Calculated properties

DFT-PBEsol gives Y$_{3}$TaO$_{7}$ (yttrium tantalum oxide) (#63) (at p = 4 GPa) a lattice constant a of 7.290 Å, a lattice constant b of 10.36 Å, a lattice constant c of 7.393 Å, a density of 6.658 g/cm³, a mean distance to the nearest neighbour of 2.075 Å and a shortest distance from O to its first shell of neighbours of 1.965 Å. DFT-PBEsol predicts that a free-standing 2D crystal of LuNbS6 (-1.5% uniaxial strain in its plane, at right angles to a shortest lattice vector) has a lattice constant a of 3.441 Å, a lattice constant b of 4.968 Å, a mean distance to the nearest neighbour of 2.308 Å, a height between the outermost atoms of 6.160 Å, a shortest distance from Nb to its first shell of neighbours of 2.494 Å and a longest distance from Nb to its first shell of neighbours of 2.612 Å. rVV10 gives Cd3Sn2MgO6 (P4mm) a lattice constant a of 4.137 Å, a lattice constant c of 11.81 Å, a density of 5.710 g/cm³, a mean distance to the nearest neighbour of 2.221 Å, a shortest distance from Cd to its first shell of neighbours of 2.200 Å and a longest distance from Cd to its first shell of neighbours of 2.241 Å. DFT-PBE predicts that PtNiAl$_{3}$ intermetallic (#156) (uniaxial strain ∥ [1-100]: -1.6%) has a lattice constant a of 4.102 Å, a lattice constant c of 5.101 Å, a density of 7.397 g/cm³, a mean distance to the nearest neighbour of 2.481 Å, a shortest distance from Al to its first shell of neighbours of 2.450 Å and a longest distance from Al to its first shell of neighbours of 3.105 Å. rev-vdW-DF2 predicts that Cu3GeO4 (Cm) (at 3 GPa) has a lattice constant a of 5.087 Å, a lattice constant b of 3.940 Å, a lattice constant c of 8.754 Å, a density of 6.408 g/cm³ and a mean distance to the nearest neighbour of 1.935 Å. DFT-PBEsol predicts that LaYB$_{6}$C$_{6}$ (#160) (+2% (0001) biaxial strain) has a lattice constant a of 6.256 Å, a lattice constant c of 12.20 Å, a density of 4.393 g/cm³, a mean distance to the nearest neighbour of 1.673 Å, a shortest distance from C to its first shell of neighbours of 1.516 Å and a longest distance from C to its first shell of neighbours of 1.609 Å. DFT-PBEsol gives Ru7Pt3 (Amm2) (-2.4% uniaxial strain along [001]) a lattice constant a of 4.337 Å, a lattice constant b of 2.739 Å, a lattice constant c of 23.00 Å, a density of 15.71 g/cm³, a mean distance to the nearest neighbour of 2.645 Å and a shortest distance from Pt to its first shell of neighbours of 2.660 Å. PBE+D3(BJ) predicts that Bi$_{3}$SbTe$_{6}$ (#160) (-1% (0001) biaxial strain) has a lattice constant a of 4.315 Å, a lattice constant c of 60.97 Å, a density of 7.674 g/cm³, a mean distance to the nearest neighbour of 3.075 Å, a shortest distance from Te to its first shell of neighbours of 3.009 Å and a longest distance from Te to its first shell of neighbours of 3.231 Å. DFT-PBEsol predicts that ZnIn$_{2}$O$_{4}$ (zinc indium oxide) (#62) (uniaxial strain ∥ [100]: -1.2%) has a lattice constant a of 10.30 Å, a lattice constant b of 3.302 Å, a lattice constant c of 10.59 Å, a density of 6.622 g/cm³, a mean distance to the nearest neighbour of 1.998 Å and a shortest distance from O to its first shell of neighbours of 1.841 Å. DFT (r2SCAN) gives InBSb$_{2}$ (#160) (at p = 4.5 GPa) a lattice constant a of 4.021 Å, a lattice constant c of 20.96 Å, a density of 6.265 g/cm³, a mean distance to the nearest neighbour of 2.397 Å, a shortest distance from In to its first shell of neighbours of 2.681 Å and a longest distance from In to its first shell of neighbours of 2.746 Å. DFT-PBE gives Ba$_{2}$SnTiO$_{6}$ (barium tin titanium oxide) (#123) a lattice constant a of 5.803 Å, a lattice constant c of 4.126 Å, a density of 6.421 g/cm³, a mean distance to the nearest neighbour of 2.197 Å, a shortest distance from Ti to its first shell of neighbours of 1.995 Å and a longest distance from Ti to its first shell of neighbours of 2.063 Å. DFT (r2SCAN) gives IrAl3 (R-3m) a lattice constant a of 2.878 Å, a lattice constant c of 25.19 Å, a density of 7.531 g/cm³, a mean distance to the nearest neighbour of 2.623 Å, a shortest distance from Al to its first shell of neighbours of 2.567 Å and a longest distance from Al to its first shell of neighbours of 2.878 Å. DFT-PBE predicts that NbWTi2O8 (Imm2) (-1% uniaxial strain along [010]) has a lattice constant a of 6.718 Å, a lattice constant b of 6.718 Å, a lattice constant c of 5.963 Å, a density of 6.176 g/cm³, a mean distance to the nearest neighbour of 1.990 Å and a shortest distance from Ti to its first shell of neighbours of 1.988 Å. DFT-PBE gives CrFe3P2 (Pm) a lattice constant a of 5.765 Å, a lattice constant b of 3.497 Å, a lattice constant c of 9.890 Å and a β of the conventional cell of 90.20 °. DFT-PBE gives Pb3Sn2Se2Te3 (I4mm) (at 2 GPa) a lattice constant a of 4.445 Å, a lattice constant c of 31.42 Å, a density of 7.487 g/cm³ and a mean distance to the nearest neighbour of 3.062 Å. DFT-PBEsol gives Ge$_{4}$SnSiN$_{8}$ (#160) a lattice constant a of 5.853 Å, a lattice constant c of 14.45 Å, a density of 6.383 g/cm³, a mean distance to the nearest neighbour of 1.901 Å, a shortest distance from Si to its first shell of neighbours of 1.805 Å and a longest distance from Si to its first shell of neighbours of 1.890 Å. DFT-PBE predicts that ScVC2 (R-3m) (+2.4% biaxial strain in the (10-10) plane) has a lattice constant a of 3.054 Å, a lattice constant c of 15.79 Å, a density of 4.599 g/cm³, a mean distance to the nearest neighbour of 2.148 Å, a shortest distance from V to its first shell of neighbours of 2.101 Å and a longest distance from V to its first shell of neighbours of 2.143 Å. DFT-PBEsol gives LiGaSiO$_{4}$ (#12) (at p = 8 GPa) a lattice constant a of 9.704 Å, a lattice constant b of 5.513 Å, a lattice constant c of 4.696 Å, a density of 4.461 g/cm³, a mean distance to the nearest neighbour of 1.721 Å and a shortest distance from O to its first shell of neighbours of 1.604 Å. DFT-PBEsol gives CuAlAs$_{2}$P$_{2}$ (#5) (-1.5% (001) biaxial strain) a lattice constant a of 10.05 Å, a lattice constant b of 4.103 Å, a lattice constant c of 6.931 Å, a density of 4.609 g/cm³, a mean distance to the nearest neighbour of 2.318 Å and a shortest distance from As to its first shell of neighbours of 2.326 Å. DFT-PBEsol gives Ni$_{3}$Sn$_{2}$Bi$_{2}$ intermetallic (#12) (-0.75% (001) biaxial strain) a lattice constant a of 12.32 Å, a lattice constant b of 4.054 Å, a lattice constant c of 5.478 Å, a density of 10.50 g/cm³, a mean distance to the nearest neighbour of 2.616 Å and a shortest distance from Sn to its first shell of neighbours of 2.627 Å. DFT (r2SCAN) predicts that Cd$_{2}$Hg$_{2}$SeTe$_{3}$ (#160) (-0.75% (0001) biaxial strain) has a lattice constant a of 4.547 Å, a lattice constant c of 44.95 Å, a density of 6.732 g/cm³, a mean distance to the nearest neighbour of 2.765 Å, a shortest distance from Te to its first shell of neighbours of 2.814 Å and a longest distance from Te to its first shell of neighbours of 2.841 Å. DFT-PBEsol gives Ta$_{4}$Co$_{6}$RhCu intermetallic (#8) (at p = 3 GPa) a lattice constant a of 8.338 Å, a lattice constant b of 4.744 Å, a lattice constant c of 7.636 Å, a density of 13.68 g/cm³, a mean distance to the nearest neighbour of 2.460 Å and a shortest distance from Ta to its first shell of neighbours of 2.659 Å. DFT-PBEsol predicts that CuBiO$_{2}$ (copper bismuth oxide) (#99) (at p = 8 GPa) has a lattice constant a of 3.968 Å, a lattice constant c of 3.237 Å, a density of 9.923 g/cm³, a mean distance to the nearest neighbour of 2.086 Å, a shortest distance from O to its first shell of neighbours of 2.009 Å and a longest distance from O to its first shell of neighbours of 2.009 Å. DFT-PBEsol gives RhCo$_{2}$ intermetallic (#164) a lattice constant a of 2.568 Å, a lattice constant c of 6.152 Å, a density of 10.44 g/cm³ and a mean distance to the nearest neighbour of 2.467 Å.